Simulation summary

At the r²SCAN level, TaAu (P4/nmm) shows an electric field gradient V_zz at Ta of 3.32 ×10²¹ V/m², a Ta quadrupolar asymmetry parameter η_Q of 0.00, a size of the Ta NMR quadrupolar coupling C_Q of 255 MHz and a highest Ta NQR frequency of 54.6 MHz.
According to r2SCAN+rVV10, PuUNa2Te4 (P2/m) has a local magnetic moment on U of 2.68 Bohr magnetons and a local magnetic moment on Pu of 5.07 Bohr magnetons.
At the r²SCAN level, GaLaO3 (Imma) shows an average QTAIM charge of La of 2.16 e, an average QTAIM charge of Ga of 2.00 e and an average QTAIM charge of O of -1.39 e.
At the r2SCAN+rVV10 level, InLaSr2O (P4/mmm) shows a per-atom electron population of the occupied La(5d) states of 2.1, an occupied La 5d band centre relative to E_F of -1.93 eV, a per-atom electron population of the occupied La(4f) states of 0.2, an occupied La 4f band centre relative to E_F of -2.38 eV, a per-atom electron population of the occupied In(5s) states of 1.4 and an occupied In 5s band centre relative to E_F of -5.06 eV.
At the r2SCAN+rVV10 level, AuGa4Se7 (Pmn21) shows an occupied Se 4p band centre relative to E_F of -2.67 eV.
According to r²SCAN, Pd4Nb5As4 (I4/m) has a density of states at the Fermi level of 0.41 per eV per atom.
According to r2SCAN+rVV10, U3ZnRb2S8 (R3m) has a cell volume per atom of 31.8 Å^3/atom.
According to r²SCAN, ordered Zr0.75Ti0.25 (P6_3/mmc) has a volume-normalised absorption cross-section of a small spherical particle in water over 400–700 nm of 12 μm²/μm³ and a volume-normalised absorption cross-section of a small spherical particle in water over 700–1350 nm of 3.8 μm²/μm³.